Computed values

| Formula | Symmetry | System | Theory | Remark | Result |
|---|---|---|---|---|---|
| cubic ordered Ga₀.₈₇₅Al₀.₁₂₅As | F-43m | substitutional Y on the Ga site (YGa), ordered-alloy host, Wyckoff position 24g, coordinated by 4 As atoms (mean bond length 2.46 Å) | r2SCAN with HSE06 band edges | - | only stable charge 0.00 e |
| zinc-blende CdTe | F-43m | interstitial H, net spin 1 μB at charge 0 and 0 μB at charge -1 | HISS | one charge is never the lowest (negative U); one vibration describes it poorly; from an extrapolated curve; such barriers missed their lab check, and real ones can be far lower | Marcus capture barrier (electron capture at charge 0) 0.04 eV; classical capture barrier from the configuration-coordinate curves (hole capture at charge -1) 0.05 eV; Marcus capture barrier (hole capture at charge -1) 0.01 eV |
| the reaction CH3CH2OH* → CH3CH2O* + H* on Ru(0001) precovered with 2.9 PF3 per nm² | - | 1.02 nm² cell | harmonic transition-state theory on RPBE//rev-vdW-DF2 | - | log10 of the forward rate constant in s⁻¹ (200 °C) 5.9; log10 of the forward rate constant in s⁻¹ (300 °C) 7.2; log10 of the forward rate constant in s⁻¹ (400 °C) 8.1; log10 of the backward rate constant in s⁻¹ (300 °C, per site at unit coverages) 3.3 |
| GaAs | - | Cu–vacancy defect pair (CuGa–VAs), q = +1 | r²SCAN | such values missed their lab check, which had only other elements; one k-point can split like atoms by about 0.3 eV | initial-state Ga 2p binding-energy shift from the perfect crystal (mean over 3 atoms 3.7 Å from the defect's centre) 0.91 eV; initial-state Ga 2p binding-energy shift from the perfect crystal (mean over 6 atoms 4.1 Å from the defect's centre) 0.02 eV; initial-state Ga 2p binding-energy shift from the perfect crystal (mean over 3 atoms 4.8 Å from the defect's centre) -0.04 eV |
| bare AlN(10-10) | - | surface Al atom (bonded to 3 N, and to As of the adsorbate; 0.1 Å below the adsorbate-free surface's top heavy atom) beside intact adsorbed AsH3, coverage 1.08 per nm² | PBEsol ΔSCF on r2SCAN+rVV10 geometries | its lab check passed, but had no case like this; its calibration, in a metal, may not carry over; at best metastable, as a reacted form is lower | core-level Al 2p3/2 binding energy (from the vacuum level of the adsorbate-free surface, calibrated to one measured line) 77.91 eV |
| reaction Ni(dmap)2* → Ni(CH3N(CH3)CH2C(CH3)O)(dmap)* + H* on Ni/Si-terminated NiSi(111) precovered with 2.6 N(CH3)2 per nm² | - | 1.54 nm² cell, dmap: 1-dimethylamino-2-propoxide | RPBE//rev-vdW-DF2 | the layer rearranges into a higher form than its reference, and a lower one may exist; a lower path, on which other bonds change too, may exist; the clean surface was searched harder than the layer | energy of the transition state less that on the clean surface, both relative to the gas 3.62 eV |
| (0001)-oriented α-Al₂O₃ with a hydroxylated surface (15.3 bridging OH sites/nm²) | - | those unreacted O-H bonds that were held in place (13 per cell) around the step O-H* + (O)2HfCl2* → (O)3HfCl* + HCl (earlier: HfCl4 binds at O-H and loses Cl as HCl, then the grafted group loses Cl as HCl to another O-H), 1.4 nm² per periodic cell | finite-field PBEsol | not checked against measurements; each bond is taken as a local mode | summed infrared intensity of their stretches (before the step, field normal to the surface) 84 km/mol |
| pristine m-ZrO₂(-111) | - | ordered monolayer of the alcohol C4H10O (R-OH → RO* + H*, R = butyl, H* on a surface anion), grafting density 2.25 molecules/nm², 1 per simulation cell | rev-vdW-DF2 | this kind of calculation missed its lab check; such tilts were far too large | tilt of the tails from the surface normal 79 degrees |
| an N dangling bond (backed by three Ga) with S in place of the N near the interface of Al2O3 on GaN(0001) | - | 1.2 Å into the GaN from interface 2, the N face, (000-1), of GaN against Al2O3 | HSE06 | one site in one model; not checked against measurements | passivation reaction energy (negative if exothermic) exchanging atoms with orthorhombic S8 and N2 molecules (Fermi level at mid-gap of GaN) -1.91 eV |
| α-cristobalite SiO₂(101) surface with 4.9 single silanol groups per nm² | - | band of the Si-O stretch of OH bonded to Si (mixed with the bend of OH bonded to Si; motion of the slab's own bonds; 10 modes per cell) at the reacting site before the step O-H* + MoOCl4 → O-MoOCl3* + HCl, 1.6 nm² per periodic cell | GGA-PBEsol | not checked against measurements | infrared intensity (per cell, field normal to the surface) 670 km/mol |
| amorphous phase of GeS₂ | - | reaction Ge-S + NH3 → Ge-NH2 + H-S of one molecule with one Ge-S bond, for the bond that gave the lowest TS in the search | r2SCAN+rVV10 | barely checked against measurements; a learned potential made the glass; probably about 0.2 eV too low, to judge by coupled cluster on molecules; the attacked bond doesn't fully break | activation barrier (from the molecule's lowest state beside the bond) 1.67 eV |
| BN | P63mc | wurtzite structure, in tension along [0001], other stresses relaxed | RPBE | - | true tensile stress (at 1% tensile strain) 9.31 GPa; true tensile stress (at 2.5% tensile strain) 21.9 GPa; true tensile stress (at 5% tensile strain) 38.7 GPa; true tensile stress (at 7.5% tensile strain) 49.4 GPa; true tensile stress (at 8.8% tensile strain) 50.8 GPa; true tensile stress (at 10% tensile strain) 50.5 GPa |
| heavily germanium-doped BAs (F-43m, 2.3×10²¹ dopant atoms/cm³ on 6.25% of the arsenic sites) | - | periodic neutral impurities, r2SCAN lattice of the undoped host, spin-orbit coupling neglected | TASK on r2SCAN geometries | the same calculation in HSE06 missed its lab check | calculated change in the band gap on doping (between the host-like band edges) -0.107 eV |
| F-terminated m-HfO₂(-111) (18.3 F nm⁻²) | - | Ta atom (bonded to 5 N) of intact adsorbed Ta(NMe2)5, at a coverage of 0.76/nm² | r2SCAN ΔSCF on r2SCAN+rVV10 geometries | its lab check passed, but had no case like this; the surface is metastable, as it has a lower form; its calibration, in a metal, may not carry over; a bond of the surface opens; less sure for a transition metal in a compound | core-level Ta 4f7/2 binding energy (from the vacuum level of the adsorbate-free surface, calibrated to one measured line) 32.86 eV |
| InGaZnO₄ (amorphous) | - | In atom (with a share of the trapped electrons; neighbours O at 2.16, 2.17, 2.22, 2.26 and 2.30 Å; nearest metal In at 3.03 Å; 1.9 Å from the defect) at an O vacancy with one H 2.4 Å away (charge -1; as H on metal; the missing O was bonded to 3 In and 1 Ga; the metals nearest to the vacant site are Ga at 1.4 Å, In at 1.9 Å, In at 2.1 Å, In at 2.5 Å and Ga at 3.4 Å) | r²SCAN | not checked against measurements; a learned potential made the glass; it may ionize in a larger cell; metals trap two of the electrons, and in HSE06 such forms are almost never as stable as charge +1; without the cell's charged background, about 0.2 eV higher per unit of positive charge; with the core hole its sign may differ | initial-state In 1s binding-energy shift (relative to its element's mean in the defect-free film) 0.24 eV; initial-state In 1s binding-energy shift (relative to the same atom without the defect) 0.36 eV |
| cubic Ta | Im-3m | compression ∥ [100], all other σij = 0 | r²SCAN | - | shortest Ta-Ta distance (among the unstrained crystal's neighbours, at the first peak of stress) 2.86 Å; longest Ta-Ta distance (among the unstrained crystal's neighbours, at the first peak of stress) 3.38 Å |
| hafnon (HfSiO₄) | - | Si–vacancy defect pair (SiHf–VO), charge -1, spin 1/2, about C1 symmetry, nucleus: O with 2 Si at 1.66 to 1.74 Å and 1 Hf at 2.30 Å, 1.74 Å from the atom with the most spin | r2SCAN on HSE06 geometries | in a test radical the isotropic part was over 25% off the all-electron value | isotropic ¹⁷O hyperfine coupling a -56.8 MHz; axial ¹⁷O hyperfine coupling b (A∥ = a + 2b) -6.91 MHz |
| a-Si₂N₂O with coverages of 1.7 nm⁻² for NH₂, 3.4 nm⁻² for OH and 3.4 nm⁻² for NH | - | etch step (*NH)2(*O)SiF + HCl(g) → (*NH)2SiClF + *OH (HCl breaking the Si-O back bond), 1.18 nm² cell, at the silicon atom that initially has bonds of 1.59 Å to fluorine, 1.64 Å to oxygen and 1.69 and 1.71 Å to nitrogen and loses the 1.64 Å bond | r2SCAN+rVV10 | one patch of a glass that a learned potential made; one site of one small amorphous model; the surface is metastable, as it has a lower form | zero-point correction to the transition-state energy (relative to the separated reactants) 0.12 eV |
| amorphous phase of LaAlO₃ | - | one He atom, at one cell's bottleneck, in a ring of 3 Al, 1 La and 4 O atoms, centred 2.04 Å from the nearest atom of the undisturbed glass, closest contact He to O 2.20 Å | transition-state theory on r2SCAN+rVV10 | not checked against measurements; a learned potential made the glass; uncertain by an order of magnitude or more; a real film may be far more permeable | log10 of the permeability in mol/(m s Pa) (that cell's, dilute gas, 25 °C) -32.6; log10 of the permeability in mol/(m s Pa) (that cell's, dilute gas, 200 °C) -25.5; log10 of the permeability in mol/(m s Pa) (that cell's, dilute gas, 400 °C) -22.0 |
| Ti(0001) with 7.6 F per nm² on its terrace | - | etch step *TiF2 + *F → TiF3(g) (the Ti is an adatom, and takes F from the terrace), 1.19 nm² cell | RPBE//r2SCAN+rVV10 | not checked against measurements; a higher saddle may lie on the way; its electronic state is in doubt; r2SCAN+rVV10's magnetism here may be an artefact | activation barrier 0.74 eV; reverse barrier (from the adsorbed products) 0.18 eV |
| reaction Co(iPr-amd)2* → Co(iPr-amd)* + iPr-amd* on Co/Si-terminated CoSi(100) | - | iPr-amd: N,N'-diisopropylacetamidinate | rev-vdW-DF2 | this method missed its lab check; close to its periodic image, so may depend on the cell's size; no saddle was found on the path | energy of the proposed path's top above the adsorbed reactant 0.00 eV; energy of the proposed path's top relative to the gas-phase reactant -4.35 eV |
| (100) silicon with a 2×1 dimer reconstruction and every dimer atom singly H-terminated | - | etch step (*Si)2SiBr2 → the surface without it + SiBr2(g) (SiBr2 leaving; once the site has reacted with 1 HBr), A_cell = 1.18 nm² | r2SCAN+rVV10 | its k-points omit Γ, so the gap may be too wide | calculated gap of the thin slab with its surface states (before the step) 1.73 eV; calculated gap of the thin slab with its surface states (after the step, with any gaseous product gone) 1.01 eV |
| thermal ALD of Rh on Rh(211) from [RhCl(CO)2]2, then O3 | - | doses: 10 Pa for 2 s then 100 Pa for 10 s, with 5 s purges | a mean-field microkinetic model on RPBE//rev-vdW-DF2 (worse than guessing on published processes) | this model missed its lab check; every site acts as a step edge in the model; the model has no sink for the precursor's carbon, so any that stays limits growth; crowding rests on a rough rule; saturation is unsure, as dense layers rebuild the surface; unlimited, CVD-like growth from an endless supply of gas; the outcome rests on a by-product's vapour pressure, which is very unsure | net Rh growth per cycle (400 °C) 9600 atoms/nm² |
| Al-substituted wurtzite ZnO (cation-site fraction 4.17%) with compensating cation vacancies (cation-site fraction 2.08%) | - | zero stress, one Zn₄₅Al₂O₄₈ special quasirandom structure (SQS), single-domain | HSE06 | not checked against measurements | elastic constant C11 204 GPa; elastic constant C12 113 GPa; elastic constant C13 97 GPa; elastic constant C33 208 GPa; elastic constant C44 42 GPa |
| PtAl | P213 | free-standing 0.73 nm thick (100) film, 6 atomic layers, both faces Al/Pt-terminated and cut 0.92 Å above the next Al/Pt layer, with 4.2 N atoms/nm² adsorbed in an ordered layer on the top face | r²SCAN | the adsorbed layer is unstable against desorbing as molecules | height of N above the film's highest atom 0.73 Å; shortest distance from adsorbed N to Al 1.80 Å; shortest distance from adsorbed N to Pt 2.05 Å |
| AlAs (F-43m) with O on 1.56% of the As sites (3.4×10²⁰ cm⁻³) | - | periodic array of neutral dopants, at the undoped r2SCAN lattice, site symmetry 3m, no spin-orbit coupling | r²SCAN | not checked against measurements | calculated mean energy of the minority-spin impurity band in the gap (above the valence band edge) 1.76 eV; calculated bottom of the minority-spin impurity band in the gap (above the valence band edge) 1.41 eV; calculated top of the minority-spin impurity band in the gap (above the valence band edge) 1.88 eV; filling of the minority-spin impurity band in the gap 0.0 %; share on O of the minority-spin impurity band in the gap 11 %; share on O's neighbors of the minority-spin impurity band in the gap 30 % |
| thermal atomic layer deposition of Mo₃Si on the silicon-terminated (110) surface of Mo₃Si from Mo(N(CH₃)₂)4 followed by SiH₄ | - | doses: 10 Pa for 2 s then 100 Pa for 10 s, with 5 s purges | a mean-field microkinetic model on rev-vdW-DF2 (worse than guessing on published processes) | this model missed its lab check; growth from the precursor alone may be false; the model has no sink for the precursor's carbon, so any that stays limits growth; saturation is unsure, as dense layers rebuild the surface; unlimited, CVD-like growth from an endless supply of gas, off the film's composition, with solid C favoured; the precursor alone deposits more if its residues can form a compound | net Mo growth per cycle (200 °C) 0.21 atoms/nm²; net Si growth per cycle (200 °C) 0.43 atoms/nm² |
| tetragonal GeO₂ | - | substitutional Ni on the Ge site (NiGe), charge -1, spin 1/2, about D2h symmetry, nucleus: Ge with 6 O at 1.81 to 1.92 Å, 3.43 Å from the atom with the most spin, mean of 4 alike | r2SCAN on HSE06 geometries | the isotropic part lacks core polarization | isotropic ⁷³Ge hyperfine coupling a -5.72 MHz; axial ⁷³Ge hyperfine coupling b (A∥ = a + 2b) -0.29 MHz |
| a free-standing (001) film of 6 cation layers cut from polar orthorhombic (Pca21) Hf0.5Zr0.5O2 | - | polar axis c, Hf and Zr in alternate planes, with 4 H2O taken up on each face per 26 Å² cell, faces named by its polarization as cut | one-shot HSE06 on r2SCAN+rVV10 orbitals and geometries | not checked against measurements; the film left that phase as it relaxed, and what it became depends on the search; some molecules are loosely bound and turn easily; sensitive to the arrangement of H; the k-mesh can miss a band edge | ionisation energy (polarization's negative face) 7.50 eV; electron affinity (polarization's negative face) 2.52 eV |
| GaP | - | substitutional O on the P site (OP), charge -1, Cs symmetry, local vibrational mode: the only one | HSE06 at r2SCAN's lattice | - | harmonic wavenumber (64-site cell, one k-point) 545 cm-1 |
| ZrC | Fm-3m | interstitial Li | r²SCAN | not checked against measurements | solution energy (against bulk Li) 3.13 eV |
| Cu | Fm-3m | cleavage through a sheet of Mg on Cu sites in the (100) plane, 3.92 Mg per nm² or 1 per 4 primitive cells of the plane, neutral cell, cut between atomic planes 1.79 Å apart | r2SCAN+rVV10 on r2SCAN geometries | not checked against measurements | relaxed work of separation (both faces together) 3.56 J/m² |